First-principles data

low-density amorphous InGaZnO4 (5.24 g/cm³), Zn atom (bonded to 4 O at 1.89 to 2.10 Å), non-defective cell, melt-quench realization 1; r²SCAN with semicore states (remark: such values missed their lab check; a learned potential made the glass); electric quadrupole interaction constant C_Q(⁶⁷Zn) -27.8 MHz